Computed values

N2 Te3 Y4 in Pnnm, #58 | r2SCAN | signed distance to the hull of all other phases (positive above): 80 meV per atom
Hf2ZrO6 in P-31m | r2SCAN | magnetic moment: 0.0 μ_B/atom
ZnTa2O6 in P42/mnm | HSE06 | theoretical minimum direct band gap: 4.51 eV | mass per unit volume: 8.40 g/cm3 | signed distance to the hull of all other phases (positive above): 5 meV per atom; vs expt.: ZnTa2O6 (Pbcn): band gap = 4.36 eV
Hf2 Se1 Si2 Zr1 in Pmmn, #59 | LDA | cell volume per atom: 17 Å³/atom
ErCuGe in P63mc | r2SCAN | mass per unit volume: 9.24 g/cm3 | signed distance to the hull of all other phases (positive above): -61 meV per atom | DOS(EF): 0.12 per eV per atom
In2 Mg1 N4 Si1 in Pmn2_1, #31 | HSE06 | formation energy from the elements: -0.6 eV/atom
Li2 Mg2 Si1 Sr2 Te3 in P-3m1, #164 | r2SCAN | bulk modulus B0: 38 GPa
Li1 Zn3 Zr2 in P4_332, #212 | r2SCAN, harmonic | softest optical mode frequency at the Γ point (r2SCAN, negative for an unstable mode): 110 cm^-1 | ω_max(Γ) (r2SCAN, no LO-TO splitting): 449 cm^-1 | softest cell-doubling zone-boundary phonon in r2SCAN (imaginary frequencies given as negative): 65 cm^-1 | phonon ω_min (r2SCAN, negative if imaginary, else 0): 0 cm^-1 | highest frequency in the r²SCAN phonon dispersion: 449 cm^-1 | mean vibrational frequency from the r²SCAN functional: 183 cm^-1
Cd1 Te1 in Pa-3, #205 | r2SCAN+rVV10 | magnetic moment: 0.0 μ_B/atom
KCaSbO4 in Pbcn | r2SCAN | cell volume per atom: 15 Å³/atom
C1 Si1 in Pmn2_1, #31 | r2SCAN | mass per unit volume: 3.18 g/cm3 | cohesive energy: 6.40 eV/atom; vs expt.: C1 Si1 (3C, F-43m): cohesive energy = 1239.9 kJ/mol (298 K, enthalpy of atomisation from thermochemical data); C1 Si1 (phase not stated): density = 3.21 g/cm³ (pore-free)
PtIn16Sn15O56 in R-3m | r2SCAN | mass per unit volume: 7.33 g/cm3 | signed distance to the hull of all other phases (positive above): 93 meV per atom | cohesive energy: 4.60 eV/atom
La2ON in P4/mmm | r2SCAN | formation energy from the elements: -2.3 eV/atom
Cu1 Li1 Lu2 Se4 in P2/m, #10 | r2SCAN+rVV10 | mass per unit volume: 6.98 g/cm3 | signed distance to the hull of all other phases (positive above): 4 meV per atom | cohesive energy: 4.84 eV/atom
Ir2 O6 Y1 in P-31m, #162 | HSE06 | theoretical minimum direct band gap: 0.89 eV
Ga2 In1 Ru1(112) surface in P4_2/mnm, #136 | r2SCAN+rVV10 | surface energy σ: 1.4 J m-2